At the HSE level, LiBaP (P63/mmc) shows a calculated Eg of 1.71 eV.
At the AM05 level, RbLiSnBrCl5 (P1) shows a calculated Eg of 2.33 eV.
At the HSE level, an Y4Rh2Au(10-11) slab (R-3m) (4.1 Å thick) shows a calculated Eg of 0.00 eV.
According to optB88-vdW, SrInP (P4/nmm) has a calculated Eg of 0.00 eV.
At the GGA-PBEsol level, the (11-20) surface of RbCaCl3 (R3c) (7.5 Å film) shows a calculated Eg of 4.98 eV.
At the HSE level, a Sr2Ir2CuSi3(010) slab (Amm2) (4.2 Å thick) shows a calculated Eg of 0.00 eV.
According to GGA-PBEsol, an InGa4AsSb4(11-20) slab (R3m) (6.5 Å thick) (remark: doubtful: the gap is so narrow that the bands may be crossed or inverted) has a calculated Eg of 0.05 eV.
According to vdW-DF-C09, Cs4OBr2 (I4/mmm) has a calculated Eg of 0.66 eV.
According to HSEsol, a slab model of the (001) surface of NaSbS2 (thickness ≈ 11 Å, Ag substituted for the outermost Na) has a calculated Eg of 0.80 eV.
At the DFT-LDA level, Zr4NiGe (I422) shows a calculated Eg of 0.00 eV.
At the r²SCAN level, a two-dimensional crystal of Sn2Se3 (R-3m) (2-layer-thick film) shows a calculated Eg of 0.00 eV.
At the HISS level, the (100) surface of LaNiCuSi2 (I-4m2) (6.1 Å film) shows a calculated Eg of 0.00 eV.
At the HSE level, the (100) surface of YHOSe (P21/m) (5.1 Å film) shows a calculated Eg of 3.56 eV.
According to r²SCAN, the (100) surface of ZrCoSi (Pnma) (12.8 Å film) has a calculated Eg of 0.00 eV.
According to HSE, a two-dimensional crystal of SnGeTe2 (Pmc21) (number of layers: 1) has a calculated Eg of 1.18 eV.
According to r²SCAN+SOC, Ca2LaCu (P4mm) has a calculated Eg of 0.00 eV.